Simulation summary

LDA predicts that a 2D form of IrSF in P3m1, trigonal (4 ML) (remark: doubtful: the smearing may have much effect on the result) has an ionisation energy of 4.10 eV.

HSE12 gives a (001)-oriented surface of LiCaSb in Pnma, orthorhombic (8.2-Å-thick slab) an ionisation energy of 3.22 eV.

HSEsol gives Fe substituting for Mn in a sheet of manganese disulfide (25% Fe substitution) (remark: doubtful: the cells may be in different spin or electronic states, so their differences needn't come from the stated change) an ionisation energy of 5.99 eV.

LDA gives a sheet of Mg2Al2S3Te2 in P-3m1 (1 layer) an ionisation energy of 5.49 eV.

HSE06 gives a (10-10)-oriented surface of InBiSe2 in R-3m, rhombohedral (6.1-Å-thick slab) an ionisation energy of 4.83 eV.

HSE06 predicts that a (10-10)-oriented surface of K2HfH6 in P-62m, hexagonal (21.7-Å-thick slab) has an ionisation energy of 4.51 eV.

LDA gives the (010) surface of Bi4S5Se in C2/m (8.1 Å film) an ionisation energy of 5.56 eV.

PBEsol predicts that a (100)-oriented surface of Ca2SnS4 in Pbam, orthorhombic (14.1-Å-thick slab) has an ionisation energy of 5.40 eV.

HISS+SOC gives a (100)-oriented surface of BaMgS2 in Pnma, orthorhombic (3.6-Å-thick slab) an ionisation energy of 5.67 eV.

r2SCAN predicts that a (010)-oriented surface of KTl2Br3 in Immm, orthorhombic (13.1-Å-thick slab) has an ionisation energy of 5.62 eV.

HSE12s predicts that a (010)-oriented surface of CaZnAs in C2/m, monoclinic (6.3-Å-thick slab) has an ionisation energy of 3.63 eV.

LDA gives a 2D form of TlGeF2Br in P21/m, monoclinic (2 ML) an ionisation energy of 6.02 eV.